cubic GaAs(110) on a rhombohedral RhF3(10-14) substrate by r2SCAN+rVV10 with HSE06 band edges → band offset VBM(GaAs) − VBM(RhF3) 1.11 eV, band offset CBM(GaAs) − CBM(RhF3) -0.79 eV
BaO-ended BaTiO3(001) (cubic perovskite type)–Au(001) interface by r2SCAN+rVV10 with HSE06 band edges → n-type barrier height 2.37 eV